KBiTi$_{2}$O$_{6}$ (potassium bismuth titanium oxide) in No. 146 was studied in HSE06, where its calculated E$_{gap}$ equals 4.1 eV. Experimentally, K0.5Bi0.5TiO3 (alloy, P4mm) has an optical gap of 3.01 eV (ceramic, direct, (αhν)^2 plot, UV-visible Tauc plot).